DFT results

We ran DFT (PBEsol) on CoPt2Ni (R3m) and found that its atomic volume is 13.1 Å³ per atom.
We ran WC on Ta3GeO8 (I-42m) (remark: doubtful) and found that its density of electronic states g(E) within roughly 0.4 eV on either side of the Fermi level is 0.330 states/eV per atom.
When Tl2ClBr (P4/mmm) is calculated with DFT-LDA (remark: doubtful), the average electron effective mass is 0.18 mₑ.
When ordered GeSe0.8Te0.2 (C2/m) (under an applied pressure of 2 GPa) is calculated with r2SCAN meta-GGA, the a is 13.19 Å, the cell length b is 3.986 Å, the cell length c is 9.757 Å, the ρ_calc is 5.994 g/cm³, the avg. NN distance rNN is 2.756 Å and the relative volume change is -3.321 %.
When CaIn2BiP (P63mc) is calculated with SevenNet-0 (machine-learned potential), the enthalpy of formation is -0.39 eV per atom.
We ran DFT-LDA on GaBNP (P3m1) (remark: doubtful: it includes the strain energy of another functional's geometry) and found that its enthalpy of formation is -0.46 eV per atom.
We ran PBE+D3(BJ) on TiMo2VTe8 (Pm) (-3.6% biaxial strain in the (001) plane) and found that its longest Te bond length in the first coordination shell is 2.810 Å and its perpendicular strain ε⊥ along the (001) normal is 4.287 %.
We ran DFT (PBE) on KAu3S2 (C2/m) (-2.25% biaxial strain in the (001) plane) and found that its a is 18.84 Å, its cell length b is 4.352 Å, its cell length c is 8.865 Å, its ρ_calc is 7.050 g/cm³, its avg. NN distance rNN is 2.480 Å and its shortest K–X distance (X in the first shell) is 3.245 Å.